Calculated properties

Formula; Symmetry; System; Theory; Remark; Result
bixbyite In₂O₃; -; In vacancy, In position of site symmetry S₆, defect charge -3; DFT-HSE06; "a lower structure may have been missed; this charge state may not be the stable one"; d(vac–O) for the 6 O atoms closest to the vacancy 2.47 Å
reaction Ni(acac)2* → Ni(CH3C(O)CC(CH3)O)(acac)* + H* on Al/Ni-terminated NiAl(110) precovered with 12.2 Al per nm²; -; 1.64 nm² cell, acac: acetylacetonate; rev-vdW-DF2; -; "length of the breaking C-H bond in the transition state 1.89 Å; rigid-slab imaginary frequency at the first-order saddle point, given as a positive number 1064 cm-1; net Bader charge of the adsorbate at the transition state -5.37 e; zero-point energy correction to the forward activation energy -0.20 eV"
hydroxylated monoclinic HfO2(-111), with 2.3 terminal OH and 2.3 bridging OH per nm²; -; "surface O atom (bonded to Hf, and to C of the adsorbate; accepting an H bond from O; level with the adsorbate-free surface's top heavy atom) beside reacted CH2 (turned into CH3 (with H from the slab, on O)), coverage 0.76 per nm²"; PBEsol ΔSCF on r²SCAN+rVV10 geometries; "its lab check passed, but had no case like this; other products may be lower"; "EB(O 1s) (adsorbate-free surface E_vac = 0, calibrated to one experimental line) 535.98 eV; XPS chemical shift of O 1s from the substrate component 0.64 eV"
h-BN; P6₃/mmc; N-site vacancy (V_N), at the measured lattice, charge 0, spin 1/2, about Cs symmetry, nucleus: N with 3 B at 1.43 to 1.46 Å, 3.78 Å from the atom with the most spin, mean of 2 alike; r²SCAN on HSE06 geometries; in a test radical the isotropic part was over 25% off the all-electron value; "a_iso(¹⁴N) 4.06 MHz; dipolar hyperfine coupling T of ¹⁴N (A∥ = A_iso + 2T) 0.88 MHz"
non-crystalline In–Ga–Zn oxide with [In]:[Ga]:[Zn] = 3:2:1; -; "O atom (bonded to 2 In and 2 Zn; 3.18 Å from the defect) at an O vacancy holding two H (charge +2; as one H on metal and a hydroxyl; the missing O was bonded to 2 In, 1 Ga and 1 Zn; nearest metals Ga at 1.9 Å, Zn at 2.4 Å, In at 2.7 Å, In at 3.0 Å and In at 3.7 Å)"; LAK on r²SCAN geometries; "such values missed their lab check; a learned potential made the glass"; electric quadrupole coupling constant C_Q of the O-17 nucleus 1.67 MHz
scission of surface-bound CHCHO into surface-bound HCO and CH on Mo(111); -; -; optB88-vdW//rev-vdW-DF2; the same calculation in rev-vdW-DF2 missed its lab check; activation energy (Ea) relative to the adsorbed reactant state 0.85 eV
amorphous InGaO_x (In/Ga = 3/1); -; O atom (bonded to 2 In and 1 Ga at 1.83 to 2.16 Å) (the lower in coupling of 2 such), quenched structure 4, no defects; HSE06 on r²SCAN geometries; "such values missed their lab check; a learned potential made the glass"; electric quadrupole coupling constant C_Q of the O-17 nucleus 4.19 MHz
HF-mediated Mo–O bond scission in the MoO₃ model cluster MoO₂(OH)-OMoO₂OH in water; -; extra explicit waters: 3, etchant: 1 M, path: new group binds to the metal first; ωB97M-V/C-PCM//B3LYP-D4; "this method missed its lab check; the change with temperature is unreliable; the metal has fewer neighbors than in many solids, so may react far more easily than its film; the metal may hold too few waters; ωB97M-V's barriers on metals are below measured ones; forms with a further bridge, which can be much lower, were left out"; log10 of the Eyring rate constant per bond (s⁻¹) at 80 °C and 1 M etchant 0.6
reactant complex of the gas-phase oxidative addition Ir(acac) + HCl → IrH(acac)Cl; -; "singlet; acac: acetylacetonate"; ωB97M-V//ωB97X-D3(BJ); not checked against measurements; enthalpy minus the summed enthalpies of the isolated reactants, all at 298 K -88.1 kJ/mol
non-crystalline In–Ga–Zn oxide with [In]:[Ga]:[Zn] = 1:1:2; -; O atom (of those within 4 Å) whose 1s level changes most at interstitial H (charge -1); DFT-r2SCAN; "such values missed their lab check; a learned potential made the glass; some sites include a lasting rearrangement of the glass; most sites probably have a lower form"; "mean absolute ¹⁷O NQCC (C_Q) of 21 oxygen sites 2.99 MHz; smallest magnitude of C_Q = e²qQ/h for ¹⁷O among 21 sites 1.11 MHz; largest absolute ¹⁷O quadrupole coupling constant C_Q among 21 sites 4.85 MHz; spread (1 s.d.) in the absolute value of the nuclear quadrupole coupling constant C_Q of ¹⁷O among 21 sites 0.92 MHz; absolute value of C_Q(¹⁷O), averaged over the 5 sites with 2 In + 2 Zn coordination 2.57 MHz; size of the quadrupole coupling C_Q of ¹⁷O (mean over the 4 sites where it's bonded to 1 In, 1 Ga and 2 Zn) 2.96 MHz"
gaseous ClCN; -; name: cyanogen chloride; binary-encounter-Bethe (BEB) theory on Hartree-Fock orbitals with an ωB97M-V threshold; not checked against measurements; "σ_ion (total, electron impact, 15 eV) 0.412 Å²; σ_ion (total, electron impact, 20 eV) 1.54 Å²; σ_ion (total, electron impact, 30 eV) 3.49 Å²; σ_ion (total, electron impact, 50 eV) 5.23 Å²; σ_ion (total, electron impact, 70 eV) 5.71 Å²; σ_ion (total, electron impact, 100 eV) 5.67 Å²"
TiB₂; P6/mmm; Ni in an interstitial position (Niᵢ); optB86b-vdW on r²SCAN geometries; "not checked against measurements; may not be converged with the cell's size"; dissolution energy of Ni, referenced to bulk Ni 6.89 eV